GFN1-xTB (tight binding) gives Ga$_3$AlPAs$_3$ (#38) ((001)-plane biaxial strain: +1.5%, cell clamped out of plane) a lowest optical phonon at the zone centre (negative if imaginary) of 50.81 cm⁻¹.
r2SCAN predicts that CaLa$_2$Cd$_3$ (#123) has a lowest optical phonon at the zone centre (negative if imaginary) of 56.72 cm⁻¹.
SevenNet-0 (machine-learned potential) gives CsCl-type H$_4$NF a lowest optical phonon at the zone centre (negative if imaginary) of 186.7 cm⁻¹.
r2SCAN gives SbAlB$_2$P$_4$ (#6) (in the GaAlB$_2$P$_4$ lattice) a lowest optical phonon at the zone centre (negative if imaginary) of 66.34 cm⁻¹.